| Formula | Symmetry | Theory | Density [g/cm³] | Mean distance to the nearest neighbour [Å] | Lattice constant a [Å] | Lattice constant b [Å] | Lattice constant c [Å] | Mean distance from the Sn site to its 12 nearest neighbours [Å] |
|---|---|---|---|---|---|---|---|---|
| orthorhombic Ag-Cu-Sn compound Ag2CuSn | Imm2, orthorhombic | r2SCAN | 9.538 | 2.876 | 4.193 | 4.195 | 7.878 | 2.907 |